Simulation summary

Task: estimate the r2SCAN+D3(BJ) result for an isolated sheet of W4SnS10 (Cm) (N = 2 layers).
Answer: average nearest-neighbor distance ⟨d_NN⟩ 2.416 Å, thickness excluding van der Waals radii 9.294 Å and mean interlayer distance 6.142 Å

Q: What does DFT (PBEsol) give for an InBi(010) slab (Pmmn) (film thickness 11.3 Å)?
A: The average nearest-neighbor distance ⟨d_NN⟩ is 3.147 Å, the distance between the top and bottom atomic planes of the slab is 8.843 Å and the shortest interatomic distance is 3.144 Å.

Task: estimate the DFT (r2SCAN) result for a SnSi6C(010) slab (Cm) (film thickness 3.6 Å).
Answer: average nearest-neighbor distance ⟨d_NN⟩ 2.070 Å, distance between the top and bottom atomic planes of the slab 3.877 Å and shortest interatomic distance 1.789 Å

Q: What does DFT (r2SCAN) give for the (110) surface of Ti2WRu (P4/mmm) (4.3 Å film)?
A: The average nearest-neighbor distance ⟨d_NN⟩ is 2.547 Å, the distance between the top and bottom atomic planes of the slab is 2.381 Å and the shortest interatomic distance is 2.537 Å.

Task: estimate the DFT (r2SCAN) result for an ordered Hg0.4Zn0.6Se0.8Te0.2(010) slab (Imm2) (film thickness 8.4 Å).
Answer: average nearest-neighbor distance ⟨d_NN⟩ 2.492 Å, distance between the top and bottom atomic planes of the slab 7.428 Å and shortest interatomic distance 2.399 Å

Task: estimate the DFT (r2SCAN) result for the (001) surface of Sc5Sb4Te (I4/m) (11.6 Å film).
Answer: average nearest-neighbor distance ⟨d_NN⟩ 2.880 Å, distance between the top and bottom atomic planes of the slab 9.150 Å and shortest interatomic distance 2.825 Å

Task: estimate the DFT (r2SCAN) result for a Zr6CO2(10-10) slab (P-31m) (film thickness 14.6 Å).
Answer: average nearest-neighbor distance ⟨d_NN⟩ 2.245 Å, distance between the top and bottom atomic planes of the slab 12.87 Å and shortest interatomic distance 2.138 Å

Q: What does DFT (PBEsol) give for a (010)-oriented film of CaO3 (t ≈ 9 Å, outermost O atoms replaced with S)?
A: The average nearest-neighbor distance ⟨d_NN⟩ is 1.727 Å, the thickness excluding van der Waals radii is 8.897 Å and the distance from a substituted site to the nearest host atom in the film is 1.738 Å.

Task: estimate the DFT (PBEsol) result for a (010)-oriented film of Sc2NiAs (thickness ≈ 9 Å, indices referred to the ordered cell, Pt substituted for the outermost Ni).
Answer: average nearest-neighbor distance ⟨d_NN⟩ 2.589 Å, thickness excluding van der Waals radii 7.753 Å and distance from a substituted site to the nearest host atom in the film 2.606 Å

Task: estimate the DFT (r2SCAN) result for an ordered Ta2Ge0.5Si0.5(101) slab (P4/mcc) (film thickness 3.9 Å).
Answer: average nearest-neighbor distance ⟨d_NN⟩ 2.587 Å, distance between the top and bottom atomic planes of the slab 2.764 Å and shortest interatomic distance 2.504 Å

Q: What does DFT (r2SCAN) give for a Sr2Sb2Te(101) slab (I4/mmm) (film thickness 12.5 Å)?
A: The average nearest-neighbor distance ⟨d_NN⟩ is 3.157 Å, the distance between the top and bottom atomic planes of the slab is 11.07 Å and the shortest interatomic distance is 2.918 Å.

Q: What does DFT (PBEsol) give for a (001)-oriented film of VCuAl (t ≈ 8 Å, outermost Cu atoms replaced with Au)?
A: The average nearest-neighbor distance ⟨d_NN⟩ is 2.537 Å, the thickness excluding van der Waals radii is 7.222 Å and the distance from a substituted site to the nearest host atom in the film is 2.595 Å.

Q: What does DFT (r2SCAN) give for an Ag5Al3(100) slab (C2/m) (film thickness 13.9 Å)?
A: The average nearest-neighbor distance ⟨d_NN⟩ is 2.715 Å, the distance between the top and bottom atomic planes of the slab is 13.60 Å and the shortest interatomic distance is 2.657 Å.

Task: estimate the DFT (r2SCAN) result for a ScO(11-20) slab (R-3m) (film thickness 4.9 Å).
Answer: average nearest-neighbor distance ⟨d_NN⟩ 2.023 Å, distance between the top and bottom atomic planes of the slab 3.320 Å and shortest interatomic distance 1.998 Å

Q: What does DFT (r2SCAN) give for a Hf2S(11-20) slab (P6_3/mmc) (film thickness 5.0 Å)?
A: The average nearest-neighbor distance ⟨d_NN⟩ is 2.591 Å, the distance between the top and bottom atomic planes of the slab is 3.781 Å and the shortest interatomic distance is 2.574 Å.

Task: estimate the DFT (r2SCAN) result for a CsTl4I5(010) slab (Immm) (film thickness 10.6 Å).
Answer: average nearest-neighbor distance ⟨d_NN⟩ 3.511 Å, distance between the top and bottom atomic planes of the slab 7.570 Å and shortest interatomic distance 3.408 Å